compound & space group & system & theory & remark & result & measured \\
\hline
monoclinic InSbS3 & C2/m & - & LDA & - & mh* (harmonic average over directions) 0.561 m0 & - \\
monoclinic In2GaAlN4 & Cm & -2% strain applied along the [100] axis & PBE & - & longest Ga bond length in the first coordination shell 2.024 Å; mean strain normal to the load axis 0.542 % & - \\
Sn3Sb & Pmmm & - & r2SCAN & doubtful & mean Fermi speed 9.565 10⁵ m/s & - \\
willemite-II Si3N4 & I-43d & +0.8% strain applied along the [001] axis & HSE06@PBE & - & calculated Eg 5.5 eV & unstrained Si3N4 (amorphous): band gap = 5.0 eV (approximate value) \\
tetragonal TaMo2 & I4/mmm & - & AM05 & - & calculated Eg 0.0 eV & - \\
cubic BaSrTi2O6 & Fm-3m & +1% strain applied along the [110] axis & PET-OMAD-S (machine-learned potential) & - & E_strain 1.060 meV/atom; σ (uniaxial, tension positive) 2.761 GPa & - \\
tetragonal ThPd2Si2 & I4/mmm & under biaxial strain of +2.4% in the (001) plane & SevenNet-l3i5 (machine-learned potential) & - & lowest zone-centre optic mode frequency (negative when imaginary) 58.85 cm⁻¹ & - \\
MgGeO3 & C2/m & -0.75% uniaxial strain along [100] & PBE & - & mh* (harmonic average over directions) 2.886 m0; E_strain 0.219 meV/atom; σ (uniaxial, tension positive) -0.841 GPa & - \\
CePbAl2O6 & R32 & - & PBE & - & formation enthalpy -2.6 eV/atom & - \\
zinc-blende SiGe & F-43m & -0.5% biaxial strain in the (001) plane & Tersoff (force field) & - & lowest zone-centre optic mode frequency (negative when imaginary) 447.1 cm⁻¹ & - \\
monoclinic SnSi5C6 & Cm & - & r2SCAN & - & V/N 11 A^3/atom & - \\
hexagonal In3GaN4 & P63mc & under biaxial strain of -1% in the (10-10) plane & LDA & - & V/N 14 A^3/atom & - \\